Computed values

The (010) surface of FeCo2Pt (space group C2/m) (3.9 Å film) was studied in EAM (force field), where its surface formation energy equals 2.63 J/m².
monoclinic Cs4Bi2AsCl3 (space group Cm) was studied in SCAN (remark: doubtful: it includes the strain energy of another functional's geometry), where its formation energy from the elements equals -1.18 eV/atom.
The (001) facet of monoclinic MoRuNi (space group C2/m) (12.0 Å thick film) was studied in r2SCAN+rVV10, where its vacuum work function equals 4.92 eV.
The (100) facet of orthorhombic In2AlP2Sb (space group Imm2) (8.4 Å thick film) was studied in PBEsol+D3(BJ) (remark: doubtful: it includes the strain energy of another functional's geometry), where its surface formation energy equals 0.86 J/m².
The neutral O vacancy (VO) (site 3 of 4) in monoclinic LiNiP2O7 (space group C2) (supercell size: 33 atoms, reference: pure elements) was studied in PBEsol, where its E_form equals 1.70 eV.
Within r2SCAN, trigonal Sn2Pb3Si3 (space group P3m1) is found to have a calculated E_gap of 0.00 eV.
Within PBE+D3(BJ), the (11-20) facet of hexagonal Mg2Cl3Br (space group P-6m2) (8.6 Å thick film) is found to have an electron affinity of 3.48 eV.
Within PBE+D3(BJ), monoclinic arsenic(III) sulfide (space group C2/m) is found to have a mean bond length at the S site for 3-fold coordination of 2.499 Å.
Within PBEsol, perovskite cadmium metastannate is found to have an average volume per atom of 12.1 Å³ per atom.
A sheet of 3R-molybdenum disulphide (space group R3m) (N = 4 layers) was studied in r2SCAN+D3(BJ)-ATM, where its calculated E_gap equals 1.03 eV.
Within MACE-MPA-0 (machine-learned potential), the neutral O vacancy (VO) (next to 3 Ga) in hexagonal In2GaAlO6 (space group P-6m2) (supercell size: 30 atoms, reference: pure elements) is found to have an E_form of 4.62 eV.
Within PBE, Ta substituting for Mo in a sheet of WMoTe4 (25% Ta) is found to have a thickness between the outermost atoms of 4.238 Å, a mean dopant-site bond length (CN = 8) of 2.845 Å and a relative variation of the area per atom of -0.035 %.
The (10-10) facet of hexagonal Cu3Sn (space group P63/mmc) (9.7 Å thick film) was studied in PBEsol, where its density of states within about 0.2 eV of the Fermi energy equals 0.382 states/eV per atom.
Within HSE06, trigonal Sn3Ge6SeS5Te3 (space group P31m) (remark: doubtful: it includes the strain energy of another functional's geometry) is found to have a ΔE_mix vs. P3m1 SnGe2Se2Te and P3m1 SnGe2S2Te of -1.516 meV atom⁻¹.
The (110) facet of tetragonal Fe5PtNi4 (space group P4/mmm) (7.2 Å thick film) was studied in PBEsol, where its vacuum work function equals 4.84 eV.
A sheet of Sb4SeS5 (space group Cm) (3 layers) was studied in r2SCAN+D4 (remark: doubtful), where its ionization potential (IP) equals 5.14 eV.
Within PBE+D3(BJ), the (11-20) facet of rhombohedral InAlPAs (space group R3m) (10.3 Å thick film) (remark: doubtful: it includes the strain energy of another functional's geometry) is found to have a surface formation energy of 0.75 J/m².
A Ge-on-P substitution (GeP) in orthorhombic MgCdPCl (space group I212121) (1 in every 8 substituted) was studied in PBE, where its lattice parameter along the a axis equals 5.984 Å, its unit-cell edge length b equals 6.440 Å, its unit-cell edge length c equals 12.00 Å, its mean dopant-site bond length (CN = 4) equals 2.653 Å and its per-atom volume change ΔV/V0 equals 2.529 %.
Within WC, the (110) facet of tetragonal MoGeSi (space group I4mm) (11.4 Å thick film) is found to have a density of states within about 0.2 eV of the Fermi energy of 0.513 states/eV per atom.
trigonal Mo4S4SeTe3 (space group P3m1) was studied in PET-OMat-S+D3(BJ) (machine-learned potential), where its Voigt–Reuss–Hill shear modulus equals 35.20 GPa, its Young's modulus (Voigt–Reuss–Hill average) equals 87.65 GPa, its second-order elastic constant C11 equals 179.7 GPa, its second-order elastic constant C12 equals 56.38 GPa, its second-order elastic constant C13 equals 15.94 GPa and its second-order elastic constant C33 equals 62.85 GPa.
A Ga-on-Si substitution (GaSi) in rhombohedral Mg2GeSiO6 (space group R3) (1 in every 4 substituted) was studied in PBE, where its substitutional energy equals 4.76 eV.
F substituting for N (next to 6 Mo) in VMo3N4 (space group P-3m1) (under -1% of biaxial strain in the (0001) plane, 25% F) was studied in PBEsol, where its lattice parameter along the a axis equals 2.787 Å and its mean dopant-site bond length (CN = 6) equals 2.497 Å.
Within PBE, a N-on-O substitution (NO) (site 2 of 6) in monoclinic SnSiO4 (space group P2) (with 4.17% nitrogen) (remark: doubtful) is found to have a maximum site-projected spin moment of 0.541 μ_B.
orthorhombic InAl3As4 (space group Amm2) was studied in r2SCAN, where its average volume per atom equals 24.2 Å³ per atom.